Calculated properties

Crystal & Symmetry & System & Theory & Workfunction [eV] & experimental value \\
\hline
ZrSn2(10-10) & P6222 & - & r2SCAN & 3.86 & - \\
Ti4(CN2)N4 & Immm & (101) surface & r2SCAN & 3.87 & - \\
In(100) & I4/mmm & - & r2SCAN & 3.93 & In (I4/mmm): work function 4.09 eV (polycrystal, photoelectric effect) \\
Sr2Cu2Ga & Immm & (100) surface & r2SCAN & 2.14 & - \\
NiPd3Pt2(103) & P4/mmm & - & r2SCAN & 5.21 & - \\
OsBeSi & Fdd2 & (100) surface & r2SCAN & 4.79 & - \\
NbGaAl2(110) & I-4m2 & - & r2SCAN & 4.07 & - \\
FeSn4(100) & P4/mmm & - & r2SCAN & 4.38 & - \\
ThOs2P2(10-1) & C2/c & - & r2SCAN & 3.24 & - \\
Hf2GeN(10-10) & P63/mmc & - & r2SCAN & 3.34 & - \\
TaNi(110) & P4/nmm & no spin & r2SCAN & 4.67 & - \\
BaSrSb(112) & I4/mmm & - & r2SCAN+rVV10 & 2.74 & - \\
ScB3C3 & R-3c & (0001) surface & r2SCAN & 2.51 & - \\
MgZrAs2 & R-3m & (10-17) surface & r2SCAN & 4.25 & - \\
W2MnB4(112) & Immm & - & r2SCAN & 4.76 & - \\
Mo3Zn(111) & Pm-3n & - & r2SCAN & 4.05 & - \\
CrV2O5(011) & Cmcm & - & r2SCAN & 4.18 & - \\
MnNi2(013) & Immm & - & r2SCAN & 4.79 & - \\
Ba2Ag2O5 & P42/m & (100) surface & r2SCAN & 3.24 & - \\
Sc4Sb2N3(0001) & P-3m1 & - & r2SCAN & 4.95 & - \\
KSc6Zr2N9(010) & Cmmm & - & r2SCAN & 2.28 & - \\
WIr(001) & P2/m & - & r2SCAN & 4.61 & - \\
Ta2Os4IrGeB2(100) & P4/mbm & - & r2SCAN & 4.46 & - \\
Cu2GaO4(102) & I41/amd & - & r2SCAN & 6.28 & - \\
ScNiSi & Pnma & (201) surface, no spin & r2SCAN & 3.76 & - \\
Sr2NbO4 & I4/mmm & (101) surface & r2SCAN+rVV10 & 2.61 & - \\
PrNiGa(001) & P4/nmm & no spin & r2SCAN & 2.30 & - \\
Sc5ON4(001) & I4/m & - & r2SCAN & 2.02 & - \\
ZrIrSi(112) & Pnma & - & r2SCAN & 4.23 & - \\
VTcSi4(210) & P21/m & - & r2SCAN & 4.48 & - \\
TiTaIr2(311) & P4/mmm & - & r2SCAN & 4.20 & - \\
Ti6Al2O & Fm-3m & (111) surface & r2SCAN & 4.37 & - \\